DFT results

SiC (P63mc), interstitial Li at the C core of the basal 90° Shockley partial, 4H polytype, Burgers vector 1/3⟨1-100⟩, line along ⟨11-20⟩, glide plane (0001), core structure: glide set, with the double-period reconstruction, one defect per 12.3 Å of line
functional: HSE06 on r²SCAN geometries
remark: the same calculation in r2SCAN missed its lab check in Si
Eb to the dislocation (Eb > 0 attractive), EF − E_VBM = 0.49 eV: 0.86 eV
Eb to the dislocation (Eb > 0 attractive), EF − E_VBM = 2.91 eV: 1.47 eV